Within LAK on r2SCAN geometries, an H atom (neighbours Zn at 1.63 Å (which has 3 O), Zn at 2.13 Å (3 O), In at 2.16 Å (5 O); nearest O at 2.63 and 2.78 Å) at an O vacancy holding one H (charge 0; as H on metal; the missing O was bonded to 1 In, 1 Ga and 2 Zn; nearest metals Zn at 1.7 Å, In at 2.1 Å, Ga at 2.3 Å, Zn at 2.4 Å and In at 3.4 Å) in amorphous InGaZnO4 cooled from the melt at 270 K/ps (remark: a learned potential made the glass; it may ionize in a larger cell; this form is never the stable one in HSE06) is found to have a s-projected atomic spin population (PAW sphere) of 0.031 electrons.